DFT results

Within r2SCAN on HSE06 geometries, a gallium–hydrogen defect pair (Ga_Si–H_i) in alpha-quartz SiO2 (charge +1, spin 1/2, about C1 symmetry, nucleus: O with 1 Si at 1.70 Å and 1 Ga at 1.91 Å, with the most spin) (remark: HSE06, which gave the structure, may spread the hole too far) is found to have a quadrupole coupling eQVzz/h of ¹⁷O of -8.39 MHz and a net spin on the atom (in its Voronoi cell) of 0.604 electrons.

An N atom (bonded to 2 C and Zr, and to Ru of the surface; one of 2 alike) of intact adsorbed Zr(NMe2)4 on Ru(0001) surface with a 1/4 ML p(2×2) oxygen adlayer in hcp hollow sites (areal coverage of 0.99 per square nanometer) was studied in PBEsol ΔSCF on r2SCAN+rVV10 geometries (remark: not checked against measurements), where its core-level N 1s binding-energy shift (relative to N bonded to 2 C and Zr in gaseous Zr(NMe2)4, after adding the adsorbate-free surface's work function) equals 0.04 eV.

an adlayer of (CH3)3CN on Mo(111) (1.2 nm² cell) was studied in r2SCAN+rVV10//rev-vdW-DF2 (remark: not checked against measurements; a forced packing, past saturation), where its mean formation energy per adsorbate (5.0 per nm², against CH4(g), NH3(g) and H2(g)) equals 3.01 eV.

A hafnium–vacancy defect pair (HfIn–VIn) in Ga1 In1 O4 Zn1 in P2/m, #10 (Ga and Zn ordered in rows, charge -1, spin 1/2, on the In site with 6 O at a mean 2.19 Å and the In site with 6 O at a mean 2.19 Å, about C1 symmetry, nucleus: In with 6 O at 2.10 to 2.26 Å, 2.23 Å from the atom with the most spin) was studied in r2SCAN on HSE06 geometries (remark: the isotropic part lacks core polarization), where its isotropic ¹¹⁵In hyperfine coupling a equals -80.6 MHz and its axial ¹¹⁵In hyperfine coupling b (A∥ = a + 2b) equals -2.42 MHz.

Within HSE06, a silver-on-hafnium substitution (AgHf) in monoclinic HfO2 is found to have a distance from the Ag atom to its nearest neighbour, O (charge +1) of 1.94 Å, a displacement of the Ag atom from the lattice site (charge +1) of 0.28 Å, a distance from the Ag atom to its nearest neighbour, O (charge 0) of 1.95 Å, a displacement of the Ag atom from the lattice site (charge 0) of 0.27 Å, a distance from the Ag atom to its nearest neighbour, O (charge -1) of 1.94 Å and a displacement of the Ag atom from the lattice site (charge -1) of 0.71 Å.

Within ωB97X-D3(BJ), gaseous AlH2(OSiMe3)⁻ (doublet, anion of: dihydrido(trimethylsiloxo)aluminium) is found to have a zero-point energy of 3.472 eV.

Within TASK, tungsten substituting for gallium together with added fluorine near the amorphous Al2O3/amorphous InGaZnO4 interface (at a depth of 0.5 Å in amorphous InGaZnO4 from interface 1) (remark: one site in one model; shallow levels aren't counted; includes a wider rearrangement of the stack) is found to have a stable charge across the gap of amorphous InGaZnO4 of 2 e.

Within r2SCAN + T-matrix and Boltzmann transport, a hydrogen-on-phosphorus substitution (HP) in cubic InP in F-43m, #216 (1×10²⁰ cm⁻³ defects in the +2 charge state, H displaced from the lattice site on relaxation, without phonon–carrier scattering) (remark: this method missed its lab check on dopants that give free carriers; the defect's scattering is probably a little low) is found to have a lattice thermal conductivity at 300 K (with only the defect's force-constant change) of 14.7 W/(m K).

Within r2SCAN+rVV10, an unsupported ultrathin film of rutile-phase TiO2 (P42/mnm) consisting of 4 cation planes parallel to (110) ((2×1) cell, 4 H2O(ads)/38 Å² on each side) (remark: not checked against measurements; some molecules are loosely bound and turn easily; sensitive to the arrangement of H; the k-mesh can miss a band edge) is found to have an ionisation energy (mean of both faces) of 6.59 eV, an electron affinity (mean of both faces) of 4.19 eV and a calculated band gap (counting any surface states) of 2.40 eV.

Within PBEsol on r2SCAN+rVV10 geometries, a 180° domain wall on (21-30) in wurtzite-type AlN containing a N vacancy (wall: IDB*, kink spacing: 2½ cells, step: motion of these kinks, biaxial strain normal to polar axis: -2%, defect charge: +1, wall area per defect: 81 Å²) (remark: not checked against measurements) is found to have a barrier for the same area of wall without the defect of 1.161 eV.

gaseous TaEtCl⁺ (triplet, rearranged, cation of: chloro(ethyl)tantalum) was studied in r2SCAN-D4//ωB97X-D3(BJ) (remark: the singlet is spin-contaminated, so the true gap is probably about twice this), where its electronic energy of the singlet relative to the triplet equals 0.15 eV.

an extra Sb atom in hydrogenated amorphous silicon nitride (SiN:H) with 20% H (charge -1, Fermi level at mid-gap, mean over cells' lowest sites) was studied in r2SCAN (remark: not checked against measurements; the glass is a bond-switching model; the guest binds to a flaw of the glass in some cells), where its solution energy (against bulk Sb) equals 1.72 eV and its solution energy (against a free Sb atom) equals -0.82 eV.

MoO2Cl2 adsorbed on a full inhibitor layer of phenol (bound by phenol → C6H5O* + H*; 1.7 per nm²) on amorphous Si3N4 with 4.3 NH2 and 4.3 NH per 100 Å² of surface (surface cell area 1.16 nm²) was studied in r2SCAN+rVV10 (remark: one patch of a glass that a learned potential made; the slab has a lower form), where its shortest distance from the molecule's O to the surface's H equals 1.99 Å, its shortest distance from the molecule's Mo to the surface's N equals 2.27 Å, its height of the precursor's Mo above the undisturbed layer's top heavy atom equals -1.9 Å and its net Bader charge of the adsorbed molecule equals -0.22 e.

the isolated neutral Sb–La diatomic system (zero of energy at infinitely separated atoms, lowest electronic state obtained) was studied in scalar-relativistic CCSD(T) (remark: not checked against measurements), where its interaction energy (1.1 Å apart) equals 217.4 eV, its interaction energy (1.2 Å apart) equals 149.5 eV, its interaction energy (1.3 Å apart) equals 104.6 eV, its interaction energy (1.4 Å apart) equals 73.44 eV, its interaction energy (1.5 Å apart) equals 51.45 eV and its interaction energy (1.6 Å apart) equals 35.62 eV.

Within r2SCAN-D4/SMD//B3LYP-D4 with no outer waters, the aqueous conversion of [Fe(C2H6O7P2)(H2O)4] (octahedral, quintet, ligand bound by 2 phosphoryl O, protonated at alcohol O and phosphoryl O ×2) to [Fe(C2H6O7P2)(H2O)3] (octahedral, quintet, ligand bound by 1 alcohol OH and 2 phosphoryl O, protonated at coordinated alcohol O and phosphoryl O ×2) (balanced by liquid water; ligand, in any protonation state: 1-hydroxyethane-1,1-diphosphonate) (remark: not checked against measurements) is found to have a standard Gibbs energy change at 25 °C of 8.6 kJ/mol.

Within rev-vdW-DF2//r2SCAN+rVV10, the reaction SiMe3(NMe2) → SiMe3* + NMe2* (SiMe3(NMe2) = (dimethylamino)trimethylsilane) on clean Cu(111) surface (surface cell area 0.88 nm²) (remark: r2SCAN+rVV10 missed its lab check on barriers) is found to have an activation barrier (from the adsorbed state) of 1.82 eV and a transition-state energy (relative to the separated reactants) of 1.16 eV.

Within HSE06 on r2SCAN geometries, a Zn atom (neighbours O at 1.87, 1.94, 2.00 and 2.07 Å; nearest metal Zn at 3.02 Å; 2.45 Å from the defect) at interstitial H (charge +1; as a hydroxyl; nearest metals Zn at 2.3 Å, Zn at 2.4 Å, Zn at 2.5 Å, Zn at 2.7 Å and Zn at 3.0 Å) in amorphous Ga-Zn oxide (Ga:Zn = 1:5) (remark: such values missed their lab check; a learned potential made the glass) is found to have a quadrupole coupling C_Q of ⁶⁷Zn of -22.5 MHz and a field-gradient asymmetry η of 0.78.

Within a mean-field microkinetic model on RPBE//rev-vdW-DF2 (worse than guessing on published processes), thermal ALD of PtSi on Si-terminated PtSi(011) (b < a < c setting) using Pt(acac)2 followed by Si2H6 (doses: 10 Pa for 2 s then 100 Pa for 10 s, with 5 s purges, acac: acetylacetonate) (remark: this model missed its lab check; the model has no sink for the precursor's carbon, so any that stays limits growth; saturation is unsure, as dense layers rebuild the surface; no growth of PtSi; that may be false, as this functional puts deposition too far uphill) is found to have a net Pt growth per cycle (100 °C) of 0.00 atoms/nm², a net Si growth per cycle (100 °C) of 0.00 atoms/nm², a net Pt growth per cycle (200 °C) of 0.00 atoms/nm², a net Si growth per cycle (200 °C) of 0.00 atoms/nm², a net Pt growth per cycle (300 °C) of 0.00 atoms/nm² and a net Si growth per cycle (300 °C) of 0.00 atoms/nm².

Within scalar-relativistic LDA, the isolated neutral Y–Tc diatomic system (lowest electronic state found, head-on collision, vs. center-of-mass energy) (remark: not checked against measurements) is found to have a distance of closest approach (at 1 eV) of 1.637 Å, a distance of closest approach (at 3 eV) of 1.590 Å, a distance of closest approach (at 10 eV) of 1.487 Å, a distance of closest approach (at 30 eV) of 1.333 Å, a distance of closest approach (at 100 eV) of 1.114 Å and a distance of closest approach (at 300 eV) of 0.900 Å.

An ordered monolayer of the alkyne C6H10 (R-C≡CH → RCC* + ½ H2, R = butyl) on bare W(110) surface was studied in BEEF-vdW on rev-vdW-DF2 geometries (remark: this kind of calculation missed its lab check), where its packing density with the lowest energy per molecule (out of 3.54, 4.04 and 4.72) equals 3.54 molecules/nm².

Within LDA, antipolar o-Hf0.5Zr0.5O2 (Pbca) with 6.25% Ba cation substitution compensated by 3.12% vacancies on the O sublattice (0 GPa, Hf15Zr15Ba2O62 quasirandom supercell, single configuration) (remark: not checked against measurements) is found to have a calculated band gap (counting any defect levels) of 3.83 eV.

A germanium–hydrogen defect pair (Ge_Si–H_i) in 4H-SiC (4H polytype, charge 0, spin 1/2, on the quasi-cubic site of Si, about Cs symmetry, nucleus: H with 3 Si at 1.93 to 1.95 Å and 3 C at 2.09 to 2.12 Å, part of the defect and with the most spin) was studied in HSE06 (remark: this charge is never the stable one), where its principal ¹H hyperfine value (smallest in size) equals 1061 MHz, its principal ¹H hyperfine value (middle in size) equals 1062 MHz and its principal ¹H hyperfine value (largest in size) equals 1062 MHz.

Carbon at an interstitial site (C_i) in zinc-blende SiGe (an ordered alloy, charge -1, spin 1/2, about Cs symmetry, nucleus: Si with 1 C at 1.78 Å and 3 Ge at 2.37 to 2.49 Å, 3.07 Å from the atom with the most spin) was studied in DD-PBE0 on HSE06 geometries (remark: the isotropic part lacks core polarization), where its isotropic ²⁹Si hyperfine coupling a equals -70.5 MHz and its axial ²⁹Si hyperfine coupling b (A∥ = a + 2b) equals -1.10 MHz.

Within PBEsol (partly with r2SCAN force constants) + T-matrix and Boltzmann transport, a magnesium substitutional (MgSi) in diamond cubic Si (charge state -2, free-carrier scattering neglected, defect concentration 1 × 10²⁰ cm⁻³, T = 300 K, RTA) (remark: the same calculation in r2SCAN missed its lab check on dopants that give free carriers) is found to have a phonon frequency (below which 50% of the heat is carried) of 1.5 THz and a phonon mean free path (below which 50% of the heat is carried) of 1500 nm.

Within r2SCAN+rVV10//rev-vdW-DF2, TiF2* on γ-TiAl(110) with Al termination (remark: the same calculation in rev-vdW-DF2 missed its lab check; the energy of spin polarization is rev-vdW-DF2's; the slab's lower magnetic state isn't used) is found to have a formation energy (against Ti(s), HF(g) and H2(g)) of -4.25 eV.

Within ωB97X-D3(BJ), gaseous ReOF2⁻ (triplet, anion of: difluorooxorhenium) (remark: a ground state's spin is unsure) is found to have a Hirshfeld charge on the Re atom of 0.11 e, a Hirshfeld charge on the O atom of -0.43 e, a Hirshfeld charge on each F atom of -0.34 e, a Hirshfeld spin population on the Re atom of 1.80, a Hirshfeld spin population on the O atom of -0.01 and a Hirshfeld spin population on each F atom of 0.10.

Within HSE06-D3(BJ)//r2SCAN+rVV10, the etch reaction 1/2 Ga2O3(s) + 3 HCl(g) + 2 pyridine(g) → GaCl3(py)2(g) + 1.5 H2O(g) (py = pyridine) of Ga2O3 (bulk) in C2/m (remark: only r2SCAN+rVV10 has a lab check's verdict) is found to have an overall reaction energy per atom removed of -2.17 eV.

Within r2SCAN, wurtzite Al0.67Sc0.33N with 6.25% Zn on the cation sublattice compensated by V_N on 2.08% of N sites (0 GPa, Al29Sc16Zn3N47 quasirandom supercell, single configuration) is found to have a static permittivity perpendicular to c (at fixed strain) of 9.69 and a static permittivity along c (at fixed strain) of 13.27.

Within harmonic transition-state theory on RPBE//rev-vdW-DF2, the reaction Ti(C6H6)2* → Ti(cyclo[CCHCHCHCHCH])(C6H6)* + H* on Al-terminated Al3Ti(110) (remark: the barrier may be too low, as DFT didn't follow the whole path; the reactant is unbound in this method, so this means little) is found to have a log10 of the forward rate constant in s⁻¹ (200 °C) of 5.2, a log10 of the forward rate constant in s⁻¹ (300 °C) of 6.4 and a log10 of the forward rate constant in s⁻¹ (400 °C) of 7.3.

Within HSE06 on r2SCAN geometries, an O atom (neighbours Zn at 1.86 Å (which has 3 O), Ga at 1.89 Å (4 O), Zn at 1.95 Å (3 O), Zn at 2.17 Å (3 O); 2.7 Å from the defect) at an O vacancy (charge 0; the missing O was bonded to 1 Ga and 2 Zn; nearest metals Zn at 1.6 Å, Ga at 1.6 Å, Zn at 2.2 Å, Zn at 2.6 Å and Ga at 3.3 Å) in amorphous mixed oxide of indium, gallium and zinc in the atomic proportions 1:3:6 (remark: such values missed their lab check; a learned potential made the glass) is found to have a quadrupole coupling C_Q of ¹⁷O of 2.80 MHz and a field-gradient asymmetry η of 0.84.

Within DD-RSH-CAM, chromium at an interstitial site (Cr_i) in O2 Zr1 in Pca21, #29 (remark: this charge state isn't settled) is found to have a distance from the Cr atom to its nearest neighbour, O (charge +6) of 1.81 Å, a distance from the Cr atom to its nearest neighbour, O (charge +4) of 1.80 Å, a distance from the Cr atom to its nearest neighbour, O (charge +3) of 1.90 Å, a distance from the Cr atom to its nearest neighbour, O (charge +2) of 1.92 Å, a distance from the Cr atom to its nearest neighbour, O (charge +1) of 1.94 Å and a distance from the Cr atom to its nearest neighbour, O (charge 0) of 1.94 Å.

Within PBEsol, monoclinic (P21/c) HfO2 with La on 3.12% of the cation sites and Ta on 3.12% of the cation sites (stress-free, one quasi-random Hf30LaTaO64 cell) (remark: not checked against measurements) is found to have an energy relative to the polar Pca21 phase of -51.0 meV per formula unit.